Crystal, Symmetry, System, Method, Result
Co4Pd2Ni(11-20) surface, R3m, film 5.1 angstroms in thickness, r2SCAN meta-GGA, DOS within ~0.2 eV of EF 0.755 states/eV per atom; spin polarization near the Fermi level -50.70 %; largest local magnetic moment (spin contribution) 2.188 μB
Pd13Ni2(100) surface, P-1, film 9.3 angstroms in thickness, DFT (PBEsol), DOS within ~0.2 eV of EF 1.751 states/eV per atom; spin polarization near the Fermi level -39.16 %; largest local magnetic moment (spin contribution) 1.011 μB
CrRh2, P6_3/mmc, -, HSE06 hybrid DFT, DOS within ~0.2 eV of EF 0.572 states/eV per atom
Mg5LaAg4(110) surface, P4/mmm, film 9.3 angstroms in thickness, DFT-LDA, DOS within ~0.2 eV of EF 0.532 states/eV per atom